First-principles data

At the r2SCAN+SOC level, a neutral La vacancy in La2AgCu4Ge3 (P-4m2) (30-atom cell) shows a DOS within ~0.4 eV of E<sub>F</sub> of 0.383 states/eV per atom.
According to DFT (PBEsol), LaYRu2Zn (Cm) has a DOS within ~0.4 eV of E<sub>F</sub> of 0.796 states/eV per atom.